Calculated properties

Crystal & Symmetry & Theory & Result \\
\hline
Ni3ZnB2 & C2/m & PBE & modulus of rigidity 85 GPa; Young's modulus 222 GPa \\
LiVMoCl6 & R3, No. 146 & r2SCAN+U & mean atomic volume 21.5 Å³/atom \\